| Formula | Symmetry | System | Functional | Remark | A_iso(⁷⁵As) [MHz] | Axial hyperfine interaction parameter b for ⁷⁵As (where A∥ = a + 2b) [MHz] |
|---|---|---|---|---|---|---|
| zinc-blende GaAs | F-43m | W on Ga's site, charge +1, spin 1, about Td symmetry, nucleus: As with 4 Ga at 2.45 to 2.46 Å, 6.18 Å from the atom with the most spin, mean of 12 alike | DD-PBE0 on HSE06 geometries | the isotropic part lacks core polarization | 3.36 | 0.44 |